DFT results

* Co2ZnZr (Fm-3m): r2SCAN lowest zone-center optical phonon frequency (negative if imaginary) 203.8 1/cm
* tetragonal perovskite SRO (I4/mcm), under biaxial strain of -0.5% in the (110) plane: PBEsol lowest zone-center optical phonon frequency (negative if imaginary) -71.27 1/cm
* 3R-molybdenum disulfide, 1 GPa: optPBE-vdW lowest zone-center optical phonon frequency (negative if imaginary) 275.9 1/cm
* 1T-titanium disulfide, uniaxial strain ε = +1% along [11-20]: GFN1-xTB (tight binding) (remark: doubtful: it relaxed to a cell whose proportions differ from the given one's by over 8%) lowest zone-center optical phonon frequency (negative if imaginary) 223.7 1/cm
* CuNi4Y (F-43m): HISS lowest zone-center optical phonon frequency (negative if imaginary) 116.5 1/cm
* 3R-NbS2 (R3m), -0.5% biaxial strain in the (0001) plane: GFN1-xTB (tight binding) (remark: doubtful: it relaxed to a cell whose proportions differ from the given one's by over 8%) lowest zone-center optical phonon frequency (negative if imaginary) 155.7 1/cm
* L12 CdPt3: PBEsol lowest zone-center optical phonon frequency (negative if imaginary) 115.4 1/cm
* CaFH3K2 (Immm), under biaxial strain of -0.5% in the (001) plane: HSE06 lowest zone-center optical phonon frequency (negative if imaginary) 63.61 1/cm